compound & symmetry & system & theory & result \\
\hline
Hf6CN5 & No. 12 & Cu in dilute solid solution & r²SCAN & dilute heat of solution of Cu 1.34 eV; Cu solution enthalpy at saturation 1.34 eV; relaxation volume of the Cu solute -0.7 Å3; excess of the dissolution enthalpy at saturation over its element-referenced value 0.00 eV \\
Ga4PbSb2Te & No. 121 & (001)-oriented surface & r2SCAN+rVV10 & surface formation energy 0.7 J/m^2 \\
BaSnO2 & No. 59 & - & r2SCAN+rVV10 & ε_STH − ε_VBM 0.46 eV; energy gain upon hole self-trapping 0.172 eV \\
Cu2CdGeTeSe3 & No. 8 & - & HSE & computed bandgap energy 0.8 eV \\